First-principles data

crystal  system  theory  remark  result
a-InGaZnO4  O atom (neighbours Ga at 1.91 Å (which has 4 O), Ga at 1.92 Å (4 O), Ga at 1.97 Å (5 O), Zn at 2.06 Å (6 O)), defect-free quenched configuration #2, spectral broadening 1 eV, measured ZnO peak used as the energy calibration standard  r2SCAN with half a core hole  not checked against measurements; a learned potential made the glass  O K-edge absorption cross section at the 1st of 2 peaks 1.12 Mb; cross section at the 2nd of 2 maxima in the O K-edge NEXAFS 1.08 Mb
amorphous indium gallium zinc oxide with an atomic ratio of In:Ga:Zn = 1:1:4  O atom (neighbours Ga at 1.90 Å (which has 4 O), Zn at 2.02 Å (5 O), Zn at 2.07 Å (4 O), Zn at 2.10 Å (5 O); 3.96 Å from the defect) at an O vacancy (charge 0; the missing O was bonded to 1 In, 1 Ga and 1 Zn; nearest metals Ga at 1.4 Å, Zn at 1.5 Å, In at 2.8 Å, Ga at 3.3 Å and Zn at 3.5 Å), 1 eV broadening, energies calibrated against the measured ZnO peak  r2SCAN with half a core hole  not checked against measurements; a learned potential made the glass  O K-edge absorption cross section at the 1st of 2 peaks 1.08 Mb; cross section at the 2nd of 2 maxima in the O K-edge NEXAFS 1.00 Mb
amorphous indium gallium zinc oxide with an atomic ratio of In:Ga:Zn = 3:1:2  O atom (neighbours Ga at 1.83 Å (which has 5 O), Zn at 1.90 Å (4 O), In at 2.12 Å (6 O)), defect-free quenched configuration #4, spectral broadening 1 eV, measured ZnO peak used as the energy calibration standard  r2SCAN with half a core hole  not checked against measurements; a learned potential made the glass  O K-edge absorption cross section at the 1st of 3 peaks 1.59 Mb; cross section at the 2nd of 3 maxima in the O K-edge NEXAFS 0.73 Mb; O K-edge XAS peak height (absolute cross section, 3rd of 3 peaks) 0.57 Mb
amorphous In-Ga-Zn oxide (In:Ga:Zn = 4:2:3)  O atom (neighbours Ga at 1.84 Å (which has 4 O), Ga at 1.84 Å (4 O), In at 2.20 Å (6 O)), defect-free, quenched sample 3, 1 eV broadening, energy scale calibrated to ZnO's measured peak  LAK with a full core hole on r2SCAN geometries  not checked against measurements; a learned potential made the glass  O K-edge absorption cross section at the 1st of 3 peaks 1.22 Mb; cross section at the 2nd of 3 maxima in the O K-edge NEXAFS 0.94 Mb; O K-edge XAS peak height (absolute cross section, 3rd of 3 peaks) 0.34 Mb